[SevenNet-l3i5 (machine-learned potential)] ZrTaC2 in Pmm2, orthorhombic, -2.25% biaxial strain in the (001) plane: strain-induced change in total energy = 20.98 meV per atom, average of the two in-plane principal stresses (tension taken as positive) = -12.71 GPa
[PET-OMat-S (machine-learned potential)] 4H-germanium, +2.25% shear strain between [1-100] and [0001]: strain-induced change in total energy = 1.313 meV per atom, σ_shear = 0.791 GPa
[PBEsol] GeSSe, atomically thin sheet, +1.5% biaxial strain in its plane: strain-induced change in total energy = 4.563 meV per atom, mean normal membrane stress (tension positive) = 1.555 N/m
[rev-vdW-DF2] HfPdSe4 in P2/m, +2% biaxial strain in the (100) plane: strain-induced change in total energy = 5.157 meV per atom, average of the two in-plane principal stresses (tension taken as positive) = 1.857 GPa
[MEAM (force field)] fct iron platinum, +1.6% biaxial strain in the (001) plane, other dimensions held: strain-induced change in total energy = 10.59 meV per atom, average of the two in-plane principal stresses (tension taken as positive) = 7.595 GPa
[PBE] YScO3 in P63/mmc, +2.4% biaxial strain in the (10-10) plane: strain-induced change in total energy = 10.68 meV per atom, average of the two in-plane principal stresses (tension taken as positive) = 5.210 GPa
[PBEsol] Rb4PtPdC4 in P-3m1, trigonal, +3% biaxial strain in the (0001) plane: strain-induced change in total energy = 7.009 meV per atom, average of the two in-plane principal stresses (tension taken as positive) = 1.403 GPa
[PBEsol] LuYO3 in P3m1, +1% biaxial strain in the (0001) plane: strain-induced change in total energy = 2.304 meV per atom, average of the two in-plane principal stresses (tension taken as positive) = 3.022 GPa
[PBE] Cs2LaTa2O8 in P4/mmm, tetragonal, +1.6% uniaxial strain along [100]: strain-induced change in total energy = 2.342 meV per atom, uniaxial stress σ (positive in tension) = 2.703 GPa
[PBE] ordered ZnS0.5Te0.5 in R3m, rhombohedral, +1.5% uniaxial strain along [0001]: strain-induced change in total energy = 1.352 meV per atom, uniaxial stress σ (positive in tension) = 1.353 GPa
[LDA] ordered Ge0.25Si0.75O2 in C2, monoclinic, -3% uniaxial strain along [001], other dimensions held: strain-induced change in total energy = 1.818 meV per atom, uniaxial stress σ (positive in tension) = -1.451 GPa
[PET-OMAD-S (machine-learned potential)] C54 TiSi2 in Fddd, +2.25% biaxial strain in the (001) plane, other dimensions held: strain-induced change in total energy = 12.69 meV per atom, average of the two in-plane principal stresses (tension taken as positive) = 6.228 GPa
[PET-MAD-S 1.6 (machine-learned potential)] ordered In0.5Al0.5Sb in P-4m2, tetragonal, -2.25% biaxial strain in the (001) plane: strain-induced change in total energy = 6.576 meV per atom, average of the two in-plane principal stresses (tension taken as positive) = -1.485 GPa
[PBE+D3] ordered AlTe0.5Se0.25S0.25 in P3m1, trigonal, +1.5% biaxial strain in the (0001) plane: strain-induced change in total energy = 3.485 meV per atom, average of the two in-plane principal stresses (tension taken as positive) = 1.336 GPa
[MACE-MPA-0+D3(BJ) (machine-learned potential)] gallium(III) antimonide (GaSb), +2.4% biaxial strain in the (110) plane: strain-induced change in total energy = 10.79 meV per atom, average of the two in-plane principal stresses (tension taken as positive) = 2.452 GPa
[PBE] W2MoN3 in P3m1, -2% biaxial strain in the (0001) plane (remark: doubtful): strain-induced change in total energy = 13.40 meV per atom
[PBEsol] BiSb3Se2Te4, atomically thin sheet, +1.6% uniaxial strain in its plane, at right angles to a shortest lattice vector, other dimensions held: strain-induced change in total energy = 1.320 meV per atom, σ2D (uniaxial, tensile positive) = 1.021 N/m
[PET-OMAD-S (machine-learned potential)] CoNi3Si4 in R3, rhombohedral, -3% biaxial strain in the (0001) plane: strain-induced change in total energy = 19.79 meV per atom, average of the two in-plane principal stresses (tension taken as positive) = -9.977 GPa
[PBEsol] Ag6GaSn in Pmm2, orthorhombic, +3% biaxial strain in the (001) plane, other dimensions held (remark: doubtful): strain-induced change in total energy = 20.01 meV per atom
[PBE] YbNi2SiGe in I4mm, tetragonal, +2.25% shear strain between [100] and [001]: strain-induced change in total energy = 1.278 meV per atom, σ_shear = 1.159 GPa
[PET-OMat-S (machine-learned potential)] wurtz-stannite MgCu2SiSe4, -1.5% uniaxial strain along [100]: strain-induced change in total energy = 1.060 meV per atom, uniaxial stress σ (positive in tension) = -0.991 GPa
[PBEsol] CuSnO2, atomically thin sheet, +0.75% biaxial strain in its plane: strain-induced change in total energy = 1.248 meV per atom, mean normal membrane stress (tension positive) = 0.819 N/m
[LDA] CsSnI2Br in P4/mmm, tetragonal, +2.4% biaxial strain in the (001) plane, other dimensions held (remark: doubtful): strain-induced change in total energy = 7.766 meV per atom
[PBE+D3(BJ)] CdI2-type magnesium dibromide, -1% biaxial strain in the (0001) plane: strain-induced change in total energy = 1.353 meV per atom, average of the two in-plane principal stresses (tension taken as positive) = -0.768 GPa
[PBEsol] W3MoO12 in Cm, -1.2% uniaxial strain along [100]: strain-induced change in total energy = 1.150 meV per atom, uniaxial stress σ (positive in tension) = -2.079 GPa
[PET-OMAD-S (machine-learned potential)] InB2N3 in Cm, monoclinic, +3% shear strain between [100] and [010]: strain-induced change in total energy = 4.539 meV per atom, σ_shear = 4.511 GPa
[PET-OMat-S (machine-learned potential)] ordered Hf1.5Ti0.5NbN3 in P-3m1, trigonal, +0.75% biaxial strain in the (0001) plane: strain-induced change in total energy = 1.487 meV per atom, average of the two in-plane principal stresses (tension taken as positive) = 2.861 GPa
[PBE+D3(BJ)] Ga2AsBi in P-4m2, tetragonal, -2.25% biaxial strain in the (110) plane: strain-induced change in total energy = 7.147 meV per atom, average of the two in-plane principal stresses (tension taken as positive) = -1.927 GPa
[GFN1-xTB (tight binding)] In2GaP3 in P3m1, trigonal, +1.2% shear strain between [1-100] and [11-20]: strain-induced change in total energy = 0.344 meV per atom, σ_shear = 0.376 GPa
[rigid-ion Morse (force field)] nickel(II) chromite (NiCr2O4) in Fd-3m, cubic, +4.5% biaxial strain in the (001) plane, other dimensions held: strain-induced change in total energy = 50.02 meV per atom, average of the two in-plane principal stresses (tension taken as positive) = 15.28 GPa
[r²SCAN+D3(BJ)] aluminium trifluoride (AlF3) in Pm-3m, cubic, -1% biaxial strain in the (001) plane: strain-induced change in total energy = 3.366 meV per atom, average of the two in-plane principal stresses (tension taken as positive) = -3.679 GPa
[EAM (force field)] L12 Ni3Fe in Pm-3m, +1% biaxial strain in the (001) plane: strain-induced change in total energy = 2.144 meV per atom, average of the two in-plane principal stresses (tension taken as positive) = 3.117 GPa